Ta5W2Mo2B2 in #65 / r2SCAN / bulk modulus B: 266 GPa
Ga2Ge2SeS in #160 / r²SCAN+D4 / bulk modulus B: 38 GPa
Cs4Cd2GeSiTe8 in #111 / r²SCAN+rVV10 / bulk modulus B: 20 GPa
ScMo3O7(OH) in #186 / r²SCAN+U / bulk modulus B: 144 GPa
Ni3ZnGa2 in P-3m1 / r2SCAN / bulk modulus B: 174 GPa
SrBeSi in #194 / r2SCAN / bulk modulus B: 59 GPa
MgNi in #221 / r2SCAN / bulk modulus B: 97 GPa
LuW2C3 in P63/mmc / r2SCAN / bulk modulus B: 294 GPa